Relaxed structures from a DFT study of Cr on Si's site at the 90° Shockley partial in Si (Fd-3m)

They can include metastable forms and reference structures, such as a clean host or a free molecule. Learned potentials proposed many of the starting structures, and made any amorphous part.

The defect in the dipole's cell (CrSi575, charge -1, net moment 3 μB), relaxed in r2SCAN:
576
Lattice="18.8433 -18.9121 -0.0004 21.0148 18.9121 -0.0003 0 0 15.3992" pbc="T T T"
Si 16.454 -12.989 0.044
Si 23.084 -12.987 0.045
Si 18.67 -12.2 0.039
Si 25.256 -12.15 0.04
Si 11.932 -9.845 0.03
Si 18.641 -9.839 -0.001
Si 14.17 -9.045 -0.002
Si 9.704 -5.787 0.046
Si 30.735 3.389 0.045
Si 30.727 5.799 0.036
Si 32.953 6.67 0.043
Si 26.256 9.049 0.003
Si 21.785 9.85 -0.001
Si 28.493 9.856 0.031
Si 15.161 12.173 0.03
Si 21.751 12.211 0.036
Si 17.335 13.002 0.035
Si 23.966 12.998 0.047
Si 21.005 -16.15 0.098
Si 16.549 -15.35 0.083
Si 7.473 -6.656 0.05
Si 9.694 -3.371 0.067
Si 31.804 -2.874 0.063
Si 5.063 -2.748 0.106
Si 35.351 2.756 0.092
Si 8.646 2.898 0.129
Si 4.338 3.571 0.1
Si 17.235 15.355 0.08
Si 23.867 15.358 0.088
Si 19.411 16.163 0.091
Si 31.4 -0.575 0.192
Si 37.93 -0.392 0.179
Si 2.476 0.404 0.185
Si 35.664 0.396 0.225
Si 4.734 -0.392 0.256
Si 9.088 0.62 0.532
Si 11.359 0.629 1.425
Si 15.748 -0.395 1.694
Si 24.695 0.386 1.71
Si 13.15 -3.472 1.825
Si 19.906 -3.54 1.834
Si 26.499 -3.534 1.842
Si 15.451 -2.74 1.822
Si 22.142 -2.735 1.828
Si 22.426 -0.386 1.763
Cr 29.531 -0.368 1.78
Si 18.011 0.394 1.76
Si 18.289 2.744 1.82
Si 24.986 2.734 1.833
Si 11.776 2.911 1.786
Si 20.527 3.547 1.835
Si 27.292 3.457 1.844
Si 13.991 3.598 1.806
Si 14.052 5.937 1.845
Si 15.292 -9.841 1.928
Si 21.954 -9.835 1.921
Si 28.518 -9.794 1.87
Si 17.524 -9.056 1.918
Si 24.15 -9.021 1.914
Si 30.721 -6.777 1.861
Si 17.56 -6.692 1.878
Si 24.183 -6.672 1.879
Si 13.085 -5.853 1.879
Si 19.793 -5.899 1.872
Si 26.389 -5.882 1.863
Si 28.674 -2.689 1.86
Si 27.341 5.842 1.889
Si 20.633 5.907 1.871
Si 16.259 6.704 1.867
Si 22.867 6.696 1.882
Si 9.685 6.802 1.863
Si 16.278 9.049 1.905
Si 22.898 9.06 1.919
Si 11.899 9.818 1.867
Si 25.13 9.844 1.931
Si 18.475 9.855 1.916
Si 17.69 -16.141 2.015
Si 19.888 -15.347 2.014
Si 13.083 -13.022 1.974
Si 19.787 -12.99 1.969
Si 15.311 -12.214 1.963
Si 21.985 -12.192 1.964
Si 10.812 -9.026 1.956
Si 10.826 -6.621 1.959
Si 32.898 -5.968 1.954
Si 6.316 -5.887 1.98
Si 32.831 -3.634 2.009
Si 6.243 -3.514 2.018
Si 34.968 -2.77 2.014
Si 8.464 -2.648 2.028
Si 31.935 2.655 2.003
Si 5.437 2.769 2.035
Si 34.166 3.515 2.005
Si 7.566 3.662 2.041
Si 7.507 5.994 1.97
Si 29.595 6.623 1.952
Si 29.609 9.029 1.956
Si 18.436 12.21 1.955
Si 25.105 12.216 1.966
Si 20.634 13.003 1.965
Si 20.528 15.359 2.008
Si 22.726 16.152 2.019
Si 1.404 -0.4 2.102
Si 34.538 -0.436 2.147
Si 39.009 0.41 2.093
Si 32.227 0.293 2.233
Si 5.802 0.422 2.206
Si 8.084 -0.31 2.391
Si 12.376 -0.303 3.42
Si 27.898 0.264 3.488
Si 14.671 0.406 3.594
Si 29.62 -3.75 3.733
Si 25.407 -2.744 3.744
Si 12.025 -2.645 3.741
Si 19.088 -0.4 3.692
Si 25.656 -0.396 3.676
Si 21.345 0.405 3.698
Si 14.999 2.75 3.722
Si 17.222 3.538 3.748
Si 10.774 3.76 3.737
Si 18.635 -9.845 3.848
Si 25.225 -9.824 3.842
Si 14.165 -9.051 3.848
Si 20.85 -9.05 3.84
Si 27.42 -9.048 3.798
Si 14.197 -6.669 3.809
Si 20.881 -6.693 3.802
Si 27.422 -6.729 3.784
Si 29.638 -6.052 3.785
Si 16.452 -5.902 3.798
Si 23.093 -5.889 3.796
Si 16.554 -3.538 3.754
Si 23.194 -3.536 3.761
Si 18.816 -2.751 3.755
Si 28.357 2.61 3.782
Si 21.614 2.757 3.757
Si 23.878 3.54 3.76
Si 17.325 5.895 3.787
Si 23.974 5.904 3.802
Si 10.779 6.065 3.776
Si 12.998 6.744 3.774
Si 19.54 6.698 3.799
Si 26.229 6.669 3.815
Si 12.998 9.065 3.793
Si 19.57 9.057 3.836
Si 15.195 9.841 3.832
Si 21.785 9.85 3.847
Si 21.004 -16.152 3.946
Si 16.543 -15.355 3.931
Si 16.45 -12.994 3.892
Si 23.081 -12.991 3.895
Si 18.665 -12.205 3.887
Si 25.253 -12.157 3.889
Si 11.925 -9.854 3.879
Si 7.474 -6.657 3.899
Si 9.704 -5.787 3.895
Si 9.695 -3.371 3.917
Si 35.343 2.752 3.937
Si 30.693 3.362 3.901
Si 4.337 3.568 3.949
Si 30.705 5.783 3.888
Si 32.938 6.656 3.894
Si 26.255 9.051 3.852
Si 28.493 9.855 3.88
Si 15.157 12.177 3.871
Si 21.751 12.21 3.884
Si 17.333 13.004 3.883
Si 23.967 12.997 3.895
Si 17.232 15.358 3.932
Si 23.867 15.358 3.936
Si 19.409 16.163 3.937
Si 31.745 -2.886 3.956
Si 5.064 -2.748 3.955
Si 37.911 -0.394 4.007
Si 2.476 0.402 4.033
Si 35.633 0.388 4.045
Si 8.648 2.898 3.978
Si 4.734 -0.392 4.106
Si 31.195 -0.618 4.276
Si 9.092 0.62 4.381
Si 28.963 -0.615 5.323
Si 11.362 0.629 5.275
Si 15.746 -0.395 5.546
Si 22.38 -0.385 5.643
Si 18.01 0.393 5.612
Si 24.621 0.41 5.609
Si 11.777 2.911 5.636
Si 28.519 -9.796 5.72
Si 30.733 -6.787 5.716
Si 17.558 -6.692 5.728
Si 24.16 -6.696 5.725
Si 13.084 -5.854 5.729
Si 19.79 -5.901 5.723
Si 26.364 -5.927 5.705
Si 26.422 -3.591 5.672
Si 13.149 -3.473 5.675
Si 19.898 -3.542 5.688
Si 28.637 -2.909 5.651
Si 15.451 -2.741 5.673
Si 22.131 -2.737 5.684
Si 18.288 2.743 5.67
Si 24.962 2.752 5.694
Si 20.525 3.547 5.685
Si 27.263 3.488 5.7
Si 13.992 3.597 5.655
Si 14.053 5.936 5.695
Si 20.632 5.907 5.721
Si 27.331 5.865 5.746
Si 16.26 6.704 5.716
Si 22.866 6.697 5.731
Si 9.686 6.8 5.713
Si 11.903 9.809 5.72
Si 13.084 -13.021 5.823
Si 19.782 -12.996 5.818
Si 15.312 -12.212 5.811
Si 21.98 -12.2 5.813
Si 15.291 -9.84 5.777
Si 21.944 -9.846 5.77
Si 17.523 -9.056 5.767
Si 10.812 -9.026 5.806
Si 24.139 -9.039 5.762
Si 10.826 -6.621 5.808
Si 32.909 -5.975 5.804
Si 6.317 -5.887 5.829
Si 31.939 2.661 5.85
Si 7.507 5.993 5.819
Si 29.591 6.625 5.805
Si 16.279 9.049 5.751
Si 29.607 9.031 5.806
Si 22.898 9.061 5.768
Si 25.13 9.845 5.78
Si 18.476 9.854 5.765
Si 18.436 12.209 5.802
Si 25.105 12.216 5.814
Si 20.634 13.003 5.813
Si 17.687 -16.145 5.861
Si 19.885 -15.352 5.862
Si 32.845 -3.641 5.862
Si 6.244 -3.514 5.866
Si 34.975 -2.757 5.865
Si 8.465 -2.648 5.877
Si 1.395 -0.401 5.945
Si 38.994 0.405 5.928
Si 5.438 2.769 5.884
Si 34.166 3.518 5.851
Si 7.566 3.662 5.89
Si 20.528 15.36 5.854
Si 22.726 16.151 5.866
Si 34.574 -0.413 6.001
Si 32.275 0.311 6.125
Si 5.807 0.422 6.052
Si 8.086 -0.31 6.239
Si 12.377 -0.303 7.272
Si 28.025 0.304 7.332
Si 14.673 0.407 7.448
Si 25.735 -0.396 7.485
Si 27.421 -9.049 7.648
Si 27.422 -6.73 7.632
Si 29.641 -6.054 7.632
Si 16.452 -5.902 7.649
Si 23.098 -5.887 7.646
Si 29.642 -3.751 7.596
Si 16.552 -3.539 7.606
Si 23.201 -3.531 7.611
Si 18.812 -2.751 7.609
Si 25.423 -2.742 7.592
Si 12.026 -2.645 7.592
Si 19.071 -0.399 7.554
Si 21.319 0.41 7.57
Si 28.386 2.651 7.612
Si 14.999 2.751 7.574
Si 21.605 2.761 7.613
Si 17.224 3.537 7.6
Si 23.866 3.552 7.621
Si 10.773 3.759 7.587
Si 17.326 5.894 7.637
Si 10.779 6.064 7.626
Si 12.999 6.74 7.626
Si 13.001 9.06 7.646
Si 16.452 -12.99 7.741
Si 23.082 -12.992 7.744
Si 18.668 -12.203 7.737
Si 25.254 -12.158 7.738
Si 11.928 -9.85 7.729
Si 18.637 -9.842 7.698
Si 25.225 -9.825 7.692
Si 14.167 -9.049 7.698
Si 20.852 -9.049 7.69
Si 7.473 -6.655 7.749
Si 14.197 -6.667 7.659
Si 20.884 -6.69 7.653
Si 9.704 -5.787 7.746
Si 30.714 5.793 7.74
Si 23.968 5.913 7.658
Si 19.541 6.696 7.651
Si 26.222 6.681 7.672
Si 32.945 6.663 7.744
Si 19.571 9.055 7.685
Si 26.252 9.06 7.705
Si 15.197 9.836 7.681
Si 21.786 9.848 7.698
Si 28.492 9.858 7.731
Si 15.165 12.171 7.721
Si 21.752 12.209 7.732
Si 17.338 13.003 7.733
Si 23.968 12.996 7.745
Si 21.005 -16.152 7.793
Si 16.548 -15.35 7.778
Si 9.695 -3.37 7.767
Si 31.77 -2.888 7.804
Si 5.066 -2.749 7.802
Si 35.35 2.757 7.786
Si 8.646 2.898 7.828
Si 30.72 3.376 7.753
Si 4.338 3.568 7.798
Si 17.238 15.356 7.779
Si 23.87 15.356 7.783
Si 19.414 16.162 7.786
Si 4.737 -0.392 7.949
Si 37.927 -0.393 7.86
Si 2.481 0.403 7.872
Si 35.661 0.397 7.904
Si 31.312 -0.606 8.16
Si 9.089 0.619 8.232
Si 11.359 0.629 9.126
Si 29.07 -0.619 9.16
Si 15.746 -0.394 9.403
Si 24.679 0.403 9.438
Si 26.437 -3.583 9.522
Si 13.15 -3.472 9.526
Si 19.904 -3.539 9.538
Si 28.654 -2.902 9.504
Si 15.451 -2.74 9.525
Si 22.141 -2.734 9.534
Si 22.417 -0.385 9.48
Si 18.009 0.395 9.476
Si 18.288 2.744 9.525
Si 24.975 2.75 9.537
Si 11.775 2.911 9.487
Si 20.525 3.548 9.544
Si 27.276 3.484 9.545
Si 13.99 3.599 9.507
Si 14.051 5.938 9.548
Si 15.295 -9.837 9.627
Si 21.948 -9.842 9.62
Si 28.52 -9.796 9.571
Si 17.526 -9.053 9.618
Si 24.144 -9.035 9.612
Si 30.736 -6.786 9.568
Si 17.561 -6.69 9.579
Si 24.167 -6.691 9.575
Si 13.085 -5.853 9.58
Si 19.794 -5.899 9.574
Si 26.373 -5.922 9.555
Si 20.632 5.908 9.575
Si 27.337 5.863 9.59
Si 16.26 6.701 9.565
Si 22.866 6.698 9.59
Si 9.685 6.8 9.564
Si 16.281 9.044 9.6
Si 22.897 9.062 9.622
Si 11.904 9.811 9.57
Si 25.129 9.845 9.637
Si 18.477 9.852 9.614
Si 17.695 -16.14 9.709
Si 19.891 -15.348 9.71
Si 13.091 -13.015 9.672
Si 19.787 -12.992 9.667
Si 15.318 -12.208 9.661
Si 21.984 -12.196 9.662
Si 10.813 -9.024 9.656
Si 10.827 -6.619 9.659
Si 32.917 -5.982 9.653
Si 6.316 -5.886 9.68
Si 32.858 -3.65 9.713
Si 6.242 -3.513 9.717
Si 34.987 -2.759 9.714
Si 8.463 -2.648 9.728
Si 31.958 2.658 9.705
Si 5.435 2.769 9.735
Si 34.178 3.524 9.701
Si 7.565 3.661 9.741
Si 7.506 5.993 9.67
Si 29.595 6.631 9.655
Si 29.608 9.035 9.656
Si 18.44 12.206 9.65
Si 25.104 12.217 9.668
Si 20.638 13.001 9.662
Si 20.536 15.357 9.701
Si 22.732 16.151 9.714
Si 1.415 -0.4 9.788
Si 39.028 0.412 9.768
Si 34.621 -0.41 9.863
Si 5.799 0.421 9.903
Si 32.336 0.313 10.017
Si 8.081 -0.31 10.09
Si 12.372 -0.303 11.122
Si 28.077 0.309 11.159
Si 25.778 -0.392 11.33
Si 14.665 0.407 11.297
Si 25.44 -2.736 11.444
Si 12.024 -2.645 11.442
Si 19.102 -0.399 11.405
Si 21.368 0.403 11.424
Si 14.997 2.75 11.424
Si 10.772 3.761 11.437
Si 18.642 -9.837 11.548
Si 25.227 -9.821 11.542
Si 14.17 -9.045 11.548
Si 20.856 -9.044 11.54
Si 27.423 -9.044 11.499
Si 14.2 -6.664 11.509
Si 20.89 -6.685 11.503
Si 27.428 -6.724 11.485
Si 29.647 -6.046 11.484
Si 16.456 -5.899 11.499
Si 23.105 -5.881 11.496
Si 29.655 -3.742 11.457
Si 16.558 -3.536 11.456
Si 23.215 -3.524 11.461
Si 18.822 -2.749 11.461
Si 28.404 2.653 11.457
Si 21.62 2.756 11.464
Si 17.22 3.541 11.451
Si 23.884 3.538 11.476
Si 17.323 5.898 11.489
Si 23.976 5.902 11.509
Si 10.778 6.066 11.478
Si 12.996 6.748 11.479
Si 19.539 6.7 11.502
Si 26.232 6.664 11.528
Si 12.996 9.071 11.502
Si 19.569 9.058 11.537
Si 15.2 9.83 11.529
Si 21.785 9.851 11.55
Si 21.003 -16.151 11.646
Si 16.56 -15.343 11.628
Si 16.46 -12.983 11.591
Si 23.082 -12.99 11.595
Si 18.674 -12.197 11.586
Si 25.255 -12.156 11.589
Si 11.931 -9.846 11.579
Si 7.473 -6.655 11.6
Si 9.704 -5.787 11.596
Si 9.694 -3.37 11.617
Si 35.367 2.766 11.634
Si 30.733 3.387 11.597
Si 4.337 3.569 11.649
Si 30.72 5.8 11.588
Si 32.951 6.668 11.593
Si 26.256 9.049 11.558
Si 28.493 9.857 11.581
Si 15.171 12.16 11.569
Si 21.75 12.212 11.586
Si 17.343 12.997 11.581
Si 23.966 12.999 11.597
Si 17.25 15.349 11.625
Si 23.867 15.359 11.637
Si 19.424 16.16 11.631
Si 31.789 -2.89 11.651
Si 5.063 -2.747 11.655
Si 37.977 -0.391 11.697
Si 2.472 0.402 11.732
Si 35.742 0.414 11.731
Si 8.646 2.899 11.679
Si 4.731 -0.391 11.805
Si 31.345 -0.607 12.011
Si 9.087 0.62 12.082
Si 29.103 -0.587 13.021
Si 11.357 0.629 12.976
Si 15.745 -0.394 13.245
Si 22.472 -0.387 13.342
Si 18.009 0.395 13.312
Si 24.764 0.382 13.323
Si 11.775 2.911 13.336
Si 28.519 -9.789 13.423
Si 30.726 -6.759 13.434
Si 17.567 -6.685 13.429
Si 24.174 -6.684 13.426
Si 13.085 -5.853 13.429
Si 19.801 -5.895 13.424
Si 26.379 -5.909 13.406
Si 26.455 -3.569 13.379
Si 13.149 -3.472 13.375
Si 19.917 -3.535 13.389
Si 28.673 -2.873 13.361
Si 15.45 -2.74 13.373
Si 22.158 -2.732 13.388
Si 18.289 2.745 13.371
Si 24.997 2.734 13.394
Si 27.301 3.446 13.415
Si 20.527 3.548 13.388
Si 13.989 3.598 13.356
Si 27.349 5.837 13.448
Si 14.052 5.937 13.396
Si 20.632 5.908 13.422
Si 16.258 6.705 13.418
Si 22.867 6.697 13.435
Si 9.685 6.805 13.415
Si 11.898 9.832 13.427
Si 13.101 -13.004 13.522
Si 19.786 -12.991 13.519
Si 15.325 -12.2 13.511
Si 21.984 -12.195 13.514
Si 15.3 -9.831 13.477
Si 21.951 -9.839 13.471
Si 10.814 -9.025 13.506
Si 17.531 -9.048 13.468
Si 24.146 -9.029 13.463
Si 10.826 -6.62 13.508
Si 32.922 -5.994 13.496
Si 6.316 -5.886 13.53
Si 31.978 2.683 13.545
Si 34.193 3.539 13.549
Si 7.507 5.996 13.521
Si 29.599 6.628 13.505
Si 16.278 9.05 13.456
Si 29.609 9.033 13.506
Si 22.898 9.061 13.47
Si 25.13 9.844 13.483
Si 18.476 9.854 13.466
Si 18.437 12.208 13.505
Si 25.104 12.216 13.516
Si 20.635 13.004 13.516
Si 17.691 -16.141 13.564
Si 19.889 -15.348 13.564
Si 32.873 -3.672 13.552
Si 6.242 -3.513 13.568
Si 34.996 -2.765 13.551
Si 8.463 -2.648 13.578
Si 39.006 0.409 13.643
Si 5.436 2.771 13.585
Si 7.565 3.664 13.591
Si 20.529 15.361 13.558
Si 22.727 16.153 13.569
Si 1.402 -0.399 13.654
Si 34.706 -0.406 13.661
Si 5.801 0.423 13.755
Si 32.48 0.361 13.768
Si 8.081 -0.31 13.94
Si 12.374 -0.303 14.97
Si 14.669 0.407 15.145
Si 19.09 -0.398 15.24
Si 25.907 -0.406 15.222
Si 28.31 0.202 15.156
Si 21.348 0.405 15.247
Si 27.43 -6.708 15.339
Si 29.632 -5.981 15.345
Si 16.455 -5.899 15.347
Si 23.11 -5.878 15.348
Si 16.556 -3.537 15.303
Si 23.231 -3.523 15.315
Si 18.818 -2.749 15.305
Si 25.458 -2.729 15.308
Si 12.025 -2.645 15.291
Si 28.442 2.602 15.332
Si 14.998 2.751 15.272
Si 21.618 2.757 15.307
Si 17.222 3.539 15.299
Si 23.883 3.538 15.316
Si 10.772 3.76 15.286
Si 17.324 5.896 15.338
Si 10.778 6.065 15.326
Si 12.997 6.744 15.325
Si 12.998 9.065 15.345
Si 25.23 -9.815 15.393
Si 20.856 -9.044 15.391
Si 27.424 -9.031 15.35
Si 14.2 -6.664 15.358
Si 20.894 -6.685 15.354
Si 29.636 -3.657 15.358
Si 23.975 5.903 15.354
Si 19.54 6.699 15.35
Si 26.232 6.665 15.369
Si 19.57 9.058 15.387
Si 15.195 9.839 15.385
